Simulation summary

LuMoO4 (#15) was studied in r2SCAN+U, where its magnetic moment equals 0.00 μB/atom.
Mg8PdPt2 (#12) was studied in DFT (r2SCAN), where its magnetic moment equals 0.00 μB/atom.
Zr4Co2In4Ga (#10) was studied in DFT (r2SCAN), where its magnetic moment equals 0.00 μB/atom.
Pb8Ti8O23 (#6) was studied in r2SCAN+U, where its magnetic moment equals 0.00 μB/atom.
RbSc2F7 (#65) was studied in DFT (r2SCAN), where its magnetic moment equals 0.00 μB/atom.
KLaCu2As2 (#164) was studied in DFT (r2SCAN), where its magnetic moment equals 0.00 μB/atom.
Rb2CrF6 (#139) was studied in DFT (r2SCAN) (remark: the magnetic order is undecided), where its magnetic moment equals 0.22 μB/atom.
chalcopyrite MgSiP2 was studied in r2SCAN+rVV10, where its magnetic moment equals 0.00 μB/atom.
Within r2SCAN+rVV10, Na4BaAs2 (R-3m) is found to have a magnetic moment of 0.00 μB/atom.
mullite-type YMn2O5 was studied in r2SCAN+U, where its magnetic moment equals 0.00 μB/atom.
Within hybrid DFT (HSE06), Li3FeIn2O6 (Fddd) is found to have a magnetic moment of 0.00 μB/atom.
Y2S3 (Pnma) was studied in DFT (r2SCAN), where its magnetic moment equals 0.00 μB/atom.
Within DFT (r2SCAN), BaY2O2 (I4/mmm) is found to have a magnetic moment of 0.00 μB/atom.
LiBiGeTe3 (#156) was studied in r2SCAN+D4, where its magnetic moment equals 0.00 μB/atom.
DyMgIn (P-62m) was studied in DFT (r2SCAN) (remark: 4f moments left out), where its magnetic moment equals 0.00 μB/atom.
TaVO4 (#65) was studied in hybrid DFT (HSE06), where its magnetic moment equals 0.00 μB/atom.